First-principles data

Compound & Space group & Method & Average plasma frequency [eV] \\
\hline
Lu7Ni2Te2 & Imm2 & r2SCAN+rVV10, from the Fermi surface & 2.18 \\